PBEsol gives diffusion of F interstitials along the Σ5 (310) symmetric tilt boundary with [001] tilt axis in CsCl-type RuAl (remark: not checked against measurements) a segregation energy from the same defect in bulk RuAl (negative if bound) of -2.71 eV.